Calculated properties

Calculations on Ir on Ga's site in α-Ga2O3 (space group R-3c) with HSE06 yield a minimum Ir–O interatomic distance in charge state +3 of 1.87 Å, an off-center displacement of Ir (charge state +3) of 0.15 Å, a minimum Ir–O interatomic distance in charge state +2 of 1.86 Å, an off-center displacement of Ir (charge state +2) of 0.15 Å, a minimum Ir–O interatomic distance in charge state +1 of 1.97 Å and an off-center displacement of Ir (charge state +1) of 0.13 Å.
Calculations on Ir on Li's site in ferroelectric LiNbO3 (space group R3c) with HSE06 yield a minimum Ir–O interatomic distance in charge state +3 of 1.96 Å, an off-center displacement of Ir (charge state +3) of 0.24 Å, a minimum Ir–O interatomic distance in charge state +2 of 2.04 Å, an off-center displacement of Ir (charge state +2) of 0.28 Å, a minimum Ir–O interatomic distance in charge state -2 of 1.99 Å and an off-center displacement of Ir (charge state -2) of 0.98 Å.
Calculations on a substitutional Ir impurity at the Pb site in O6Pb2TiZr (space group R3m, No. 160) (on the 3a site with 9 O neighbours at a mean 2.77 Å) with r²SCAN yield a minimum Ir–O interatomic distance in charge state 0 of 1.99 Å, an off-center displacement of Ir (charge state 0) of 1.49 Å, a minimum Ir–O interatomic distance in charge state -1 of 2.08 Å and an off-center displacement of Ir (charge state -1) of 1.60 Å.
With HSE06, we obtain for Ir on Dy's site in Dy2O3 (space group Ia-3) (on the 8a site with 6 O neighbours at a mean 2.28 Å) (remark: this charge state isn't settled) a minimum Ir–O interatomic distance in charge state 0 of 2.13 Å, an off-center displacement of Ir (charge state 0) of 0.00 Å, a minimum Ir–O interatomic distance in charge state -3 of 1.98 Å, an off-center displacement of Ir (charge state -3) of 1.32 Å, a minimum Ir–O interatomic distance in charge state -4 of 2.04 Å and an off-center displacement of Ir (charge state -4) of 1.44 Å.